1. Al4CuRuW2 (#25), Cu_W^0 (14-fold site), 32-atom cell, from the pure elements: HSE06 (remark: doubtful: it includes the strain energy of another functional's geometry) energy of formation -0.46 eV
2. hP16-tungsten triboride, v_W^0 (site 1 of 2), 48-atom cell, B-rich: HSE06 (remark: doubtful: it includes the strain energy of another functional's geometry) energy of formation 5.54 eV
3. Cu7P (#225), H_i^0, 32-atom cell, Cu-rich: PET-MAD-S 1.6 (machine-learned potential) energy of formation 0.43 eV
4. Zn2HgSSe2 (#119), S_i^0, 30-atom cell, from the pure elements: r2SCAN energy of formation 1.23 eV
5. CaMg2Cu4 (I4/mmm), neutral Ca-on-Mg antisite, 28-atom cell, from the pure elements: r2SCAN+D3(BJ)-ATM energy of formation 0.80 eV
6. SnSi6 (Cm), neutral Si-on-Sn antisite (site 1 of 2), 42-atom cell, Sn-rich: LDA (remark: doubtful: it includes the strain energy of another functional's geometry) energy of formation -0.60 eV
7. RhLa8Ge5 (#82), N_i^0, 28-atom cell, from the pure elements: TM (remark: doubtful: it includes the strain energy of another functional's geometry) energy of formation -1.76 eV
8. Cd2Ba2Sb3 (#12), v_Ba^0 (10-fold site), 28-atom cell, from the pure elements: HSE06 (remark: doubtful: it includes the strain energy of another functional's geometry) energy of formation 4.48 eV